Si–N bond-breaking reaction between H2SO4 and Si(OH)3-N(SiH3)2 (silicon nitride in the cluster approximation) under aqueous conditions, with 3 extra water molecules treated explicitly, 1 mol L⁻¹ preassembled etchant, via an associative pathway / ωB97M-V/SMD//B3LYP-D4 (remark: this method missed its lab check) / electronic energy of the reactant complex relative to the isolated reactants: -55.3 kJ mol⁻¹ / electronic energy ΔE of transition state 1 (hydrogen transfer and Si–O bond formation) referenced to the free reactants: -29.0 kJ mol⁻¹ / E_elec rel. to isolated reactants (INT, adduct): -55.1 kJ mol⁻¹ / ΔE(TS2, Si–N cleavage) relative to separated reactants: -40.5 kJ mol⁻¹ / electronic energy of the product complex relative to the isolated reactants: -67.5 kJ mol⁻¹